formula  symmetry  theory  result
rhombohedral AlAuF6  R-3, #148  DFT (PBEsol)  volume 12 Å³ per atom
tetragonal Au2Y  I4/mmm, #139  DFT (PBEsol)  elastic constant C13 86.40 GPa; elastic constant C33 223.0 GPa; elastic constant C44 39.12 GPa; Poisson's ratio (Hill average) 0.335; longitudinal speed of sound in a polycrystal 3.605 km/s; transverse speed of sound in a polycrystal 1.795 km/s
triclinic GaZn3  P-1, #2  DFT (PBEsol)  density of states within about 0.4 eV of the Fermi level 0.269 states/eV per atom; highest zone-centre vibration of the computed cell 223.0 cm⁻¹
Sc2AsTe  C2/m  HSE03  volume 23 Å³ per atom